Calculated properties

With HSE06 + one-dimensional multiphonon theory, we obtain for a C substitutional on S (CS) in 2H-molybdenum disulphide [P6₃/mmc] (spin state with total moment 0 μB for defect charge 0 and 1 μB for defect charge -1) (remark: other routes probably dominate; such values missed their lab check badly, and real capture can be far faster) a direct multiphonon capture cross-section at 150 K (hole capture at charge -1) of 5.9e-19 cm², a direct multiphonon capture cross-section at 450 K (hole capture at charge -1) of 9.5e-18 cm², a direct multiphonon capture coefficient at 300 K (hole capture at charge -1) of 3.1e-11 cm³/s and an activation energy of the capture cross-section near 300 K (hole capture at charge -1) of 0.08 eV.